With r2SCAN+D4, we obtain for a (10-17) slab of Bi2GeTe4 (#160) (remark: may be polar) a γ_surf of 0.4 J m⁻².
Calculations on IrPd8Se15 (#1) with r2SCAN+rVV10 yield a V/N of 20 Å³ per atom.
With r²SCAN, we obtain for AgPd3S4 (#84) a V/N of 18 Å³ per atom.
Calculations on InNaSn2 (#19) with r²SCAN yield a ΔEf of -0.2 eV atom⁻¹.
Calculations on the (01-12) surface of Al2(CN2)3 (R-3c) with r2SCAN+rVV10 yield a semilocal electron affinity χ = E_vac − EC of 3.70 eV and an IE (semilocal DFT) of 7.09 eV.
Calculations on ErLa7Nb24O72 (#1) with r²SCAN yield a ΔEf of -3.1 eV atom⁻¹.
With HSE06, as a correction to r2SCAN+rVV10, we obtain for a (001) slab of tetragonal lead tin fluoride (remark: the crystal distorts in a learned potential) an ionization energy (HSE06) of 6.25 eV and a depth of the HSE06 conduction band edge below the vacuum level at the most stable surface of 2.02 eV.
Calculations on AlIr3Lu2 (#194) with r²SCAN yield a ΔEf of -1.0 eV atom⁻¹.
Calculations on KMo3Se3 (#176) with r²SCAN yield a V/N of 23 Å³ per atom.
Calculations on a (210) slab of cubic perovskite cesium cadmium fluoride with r²SCAN yield a γ_surf of 0.6 J m⁻².
Calculations on C2Cl9La5 (#2) with r²SCAN yield a compression modulus of 38 GPa.
With r2SCANh, we obtain for Ag16SSe31Si8Zn8 (#1) a theoretical Eg of 2.0 eV.
With r²SCAN, we obtain for Ho3Pt2Ga9 (Immm) a G-modulus of 60 GPa and a Young's modulus of 149 GPa.
With HSE06+D3, we obtain for PSb3Te6 (#11) a magnetic moment of 0.0 μ_B/atom.
Calculations on a (111) slab of AsNiRh (#129) (no spin) with r²SCAN yield a γ_surf of 1.4 J m⁻².
Calculations on the neutral point defect Vac_{N} in N8Zr7 (#2) (N-rich) with r²SCAN yield a formation energy of 3.7 eV.
With the study of doping limits (r2SCAN+rVV10, against HSE06's band edges), we obtain for ZnAl2Te4 (zinc aluminum telluride) (#82) an n-type Fermi-level limit below EC of 0.59 eV and a p-type dopability limit above the valence band edge of 0.50 eV.
With LDA, we obtain for the (10-10) surface of kotulskite (PdTe) (P63/mmc) a γ_surf of 0.7 J m⁻².
Calculations on Nd5Te6 (#12) with r²SCAN (remark: 4f levels left out) yield a theoretical Eg of 0.0 eV.
Calculations on F5Sr2 (#12) with HSEsol yield a theoretical Eg of 5.6 eV.
Calculations on O6PbTi2 (#12) with r2SCAN+rVV10 yield a compression modulus of 163 GPa.
With r²SCAN, we obtain for a (310) slab of Ge3NbTa4 (#140) a vacuum work function of 4.2 eV.
Calculations on Hf3N2Sc (#164) with revTPSS yield a magnetic moment of 0.0 μ_B/atom.
Calculations on Co2O6Sr3 (#167) with r2SCAN+rVV10 yield a G-modulus of 58 GPa and a Young's modulus of 151 GPa.
With r²SCAN, we obtain for ClHoO3Ti (#12) a G-modulus of 45 GPa and a Young's modulus of 117 GPa.
With r2SCAN+rVV10, we obtain for La4Mg (#139) a G-modulus of 19 GPa and a Young's modulus of 47 GPa.
With r²SCAN, we obtain for a (211) slab of ZnZr2 (#139) a vacuum work function of 3.7 eV.
With r²SCAN, we obtain for a (10-10) slab of AlFe2Tm (#194) a γ_surf of 1.7 J m⁻².
With r²SCAN, we obtain for a (211) slab of Pb2ZrTiO6 (PZT 50/50) (#99) a γ_surf of 1.0 J m⁻².
With RPBE, we obtain for the (221) surface of Fe5Ni3 (Cmmm) an E_ads(H) from RPBE of -0.51 eV, a RPBE Ead(OH) of -0.60 eV and a ΔE(*H) − ΔE(*OH) (GGA-RPBE) of 0.08 eV.
Calculations on the point defect Zn_{i} in N2YZr (#166) with r²SCAN yield a binding energy of a single interstitial Zn atom of -7.16 eV, a voltage for inserting one zinc atom of -3.58 V, a volume change on inserting one Zn atom of 18.9 Å3 and a net spin moment change of the simulation cell after inserting one zinc atom of 0.00 μB.
With r2SCAN (on a learned potential's structures, which DFT didn't relax again where its forces were small, with any size correction from that potential's own relaxations), we obtain for monoclinic double perovskite strontium gadolinium tantalate (remark: here with no correction for the supercell's size) a 3D O vacancy migration barrier of 1.08 eV.